## GaTeI (No. 58), gap: own, wavelength: 2000, thickness: 500
r2SCAN+rVV10 with independent particles and r2SCAN+rVV10's gap, at 2000 nm results
refractive index n at 2000 nm (below the direct band gap): 2.76
Δn at 2000 nm (for hν < direct Eg): 0.234

## TlKTe3 (No. 15), gap: own, wavelength: 2000, thickness: 500
r2SCAN+rVV10 with independent particles and r2SCAN+rVV10's gap, at 2000 nm results
refractive index n at 2000 nm (below the direct band gap): 4.20
Δn at 2000 nm (for hν < direct Eg): 2.058